crystal & case & theory & remark & EB(Zr 3d5/2) − EB(substrate Zr 3d5/2) [eV] & initial-state contribution to the substrate-referenced zirconium 3d5/2 binding-energy shift [eV] & core-hole screening contribution to the Zr 3d5/2 BE shift relative to the substrate signal [eV] \\
\hline
clean (-111)-oriented monoclinic ZrO2 surface & surface Zr atom (bonded to 6 O, and to Br of the adsorbate; 1.3 Å below the adsorbate-free surface's top heavy atom) beside reacted HBr (split into Br (on Zr) and H (on O)), at a coverage of 0.75/nm² & r²SCAN ΔSCF on r²SCAN+rVV10 geometries & its lab check passed, but had no case like this; other products may be lower; less sure for a transition metal in a compound & 0.02 & 0.04 & -0.02 \\